Calculated properties

PBEsol predicts that the (11-20) surface plane of LuAgSn (P63mc, No. 186) (9.2 Å film) has a work function of 4.04 eV.
PBEsol+D3(BJ) predicts that the (10-10) surface plane of UPdSn (P63/mmc, No. 194) (17.0 Å film) has a net moment of 0.91 μB per atom.
r2SCAN+rVV10 predicts that the (100) surface plane of SrPdAgSi2 (I-4m2, No. 119) (8.7 Å film) (remark: doubtful: it includes the strain energy of another functional's geometry) has a surface energy of 1.22 J/m².
r2SCAN+rVV10+SOC predicts that a substitutional Cl impurity at the Se site (Cl_Se) (site 3 of 7) in TiMo3Se7Te (P1, No. 1) (1 in 14) has a density of states within about 0.4 eV of the Fermi level of 0.342 states/eV per atom.
mBEEF gives a substitutional I impurity at the Te site (I_Te) (site 3 of 4) in NbMo2Se2Te4 (P3m1, No. 156) (1 in 16) (remark: doubtful: it includes the strain energy of another functional's geometry) a substitution energy of 0.91 eV.
HSE06 gives a neutral Cu vacancy (V_Cu) (site 3 of 5) in Pt2NiAgCu8 (P2/m, No. 10) (24-atom cell, from the pure elements) (remark: doubtful: it includes the strain energy of another functional's geometry) a defect formation energy of 1.44 eV.
HISS gives the (100) surface of LaNiAgSi2 (P4/nmm) (6.3 Å film) a work function of 3.90 eV.
HISS gives the (010) surface plane of Ag2HgSnS3Te (Cm, No. 8) (16.3 Å film) an ionization potential of 6.79 eV.
PET-MAD-S 1.6 (machine-learned potential) gives Ba7Sr4Ca (P-3m1) a shear modulus (Hill average) of 3.72 GPa, a Young's modulus (Hill average) of 9.69 GPa, an elastic constant C11 of 19.26 GPa, an elastic constant C12 of 4.54 GPa, an elastic constant C13 of 0.77 GPa and an elastic constant C33 of 22.50 GPa.
r2SCAN predicts that Ag6InAu (P4/mmm) has a volume of 17.9 Å³ per atom.
PBEsol predicts that Ti6Ga2O (Fm-3m, No. 225) (remark: without LO-TO splitting) has a top optical phonon of 516 cm⁻¹.
PBEsol predicts that a substitutional Ti impurity at the Mn site (Ti_Mn) in Mn2Pd6Sn (P-1, No. 2) (1 in 8) has a substitution energy of -1.48 eV.
r2SCAN gives Au substituting for Hg (site 2 of 2) in MgHgSe2 (P1) (25% Au) a net spin moment of the cell of 1 μB and a largest spin moment on one atom of 0.295 μB.
HSE06 gives the (110) surface plane of Mo4Rh5Zn (P4/mmm, No. 123) (5.8 Å film) a calculated band gap of 0.00 eV.
N12 predicts that the (100) surface of Ni4Cu3Al (I4/mmm) (7.2 Å film) has a density of states within about 0.2 eV of the Fermi level of 0.669 states/eV per atom.
HSE06 predicts that a neutral Ti vacancy (V_Ti) (next to 2 Au, 4 Nb and 2 Ti) in Ti5Nb2Au (I4/mmm, No. 139) (32-atom cell) has a density of states within about 0.4 eV of the Fermi level of 0.913 states/eV per atom.